DFT results

baddeleyite-type hafnium oxide, defect pair of N replacing O and N replacing O, charge +2, spin 1, on the O site with 3 Hf at a mean 2.08 Å and the O site with 3 Hf at a mean 2.08 Å, about C1 symmetry, nucleus: O with 4 Hf at 2.15 to 2.25 Å, 2.84 Å from the atom with the most spin / HSE06 / principal component of A(¹⁷O) with the smallest absolute value: -0.32 MHz / intermediate-magnitude principal value of the ¹⁷O hyperfine tensor: -0.54 MHz / largest-magnitude principal value of the ¹⁷O hyperfine tensor: -5.74 MHz / A_iso^core(¹⁷O): 1.24 MHz
α-quartz silica, defect pair of Al replacing Si and N replacing O, charge 0, spin 1, about C1 symmetry, nucleus: O with 1 Si at 1.58 Å and 1 Al at 1.70 Å, 2.78 Å from the atom with the most spin / HSE06 / principal component of A(¹⁷O) with the smallest absolute value: -1.49 MHz / intermediate-magnitude principal value of the ¹⁷O hyperfine tensor: -1.79 MHz / largest-magnitude principal value of the ¹⁷O hyperfine tensor: -7.34 MHz / A_iso^core(¹⁷O): 1.45 MHz